Simulation summary

Pt4Cu3Ga2 (C2/m) by r2SCAN -> bulk modulus 202 GPa
Y5Co2 (C2/c) by r2SCAN -> bulk modulus 47 GPa